Calculated properties

r2SCAN+DMFT at 600 K with a fixed double counting gives orthorhombic Sc$_3$FeC$_4$ (Immm) (remark: with mostly assumed scattering) a paramagnet's electronic thermal conductivity at 600 K by DMFT of 16.6 W/(m K).

r2SCAN+DMFT at 600 K with a fixed double counting predicts that cubic Re$_{12}$Os$_{17}$ (I-43m) (remark: with mostly assumed scattering) has a paramagnet's electronic thermal conductivity at 600 K by DMFT of 20.7 W/(m K).

r2SCAN+DMFT at 600 K with a fixed double counting predicts that tetragonal NbV$_2$S (I-42m) (double counting: fixed, bands: r2scan, kelvin: 600) (remark: with mostly assumed scattering) has a paramagnet's electronic thermal conductivity at 600 K by DMFT of 12.5 W/(m K).

r2SCAN+DMFT at 600 K with a fixed double counting predicts that orthorhombic Fe$_2$CuGe$_2$ (Pmma) (remark: with mostly assumed scattering) has a paramagnet's electronic thermal conductivity at 600 K by DMFT of 16.8 W/(m K).